First-principles data

Within r2SCAN on HSE06 geometries, gallium-site tungsten in cubic GaAs (charge 0, spin 1/2, about D2d symmetry, nucleus: As with 4 Ga at 2.45 to 2.46 Å, 6.17 Å from the atom with the most spin, mean of 4 alike) (remark: the ground state is unsure; the isotropic part lacks core polarization; in a test radical the isotropic part was over 25% off the all-electron value) is found to have a ⁷⁵As isotropic hfcc of 10.6 MHz and a ⁷⁵As anisotropic HFCC (A∥ − A_iso)/2 of 1.75 MHz.